Computed values

Si, Mn at a substitutional site (Mn_{Si}), charge -1, spin 2, about Cs symmetry, nucleus: Si with 4 Si at 2.33 to 2.36 Å, 3.89 Å from the atom with the most spin, mean of 2 alike by PBEsol on HSE06 geometries (remark: may be spin-contaminated; the isotropic part lacks core polarization) -> isotropic hyperfine interaction with the ²⁹Si nucleus -6.28 MHz, anisotropic ²⁹Si hyperfine constant b (A∥ = a + 2b) -0.55 MHz